Task: estimate the r²SCAN, averaged at 300 K, over all directions result for monoclinic Ge₂S₃SeSn₂ in #6.
Answer: mean hole effective mass mh* 0.43 m_e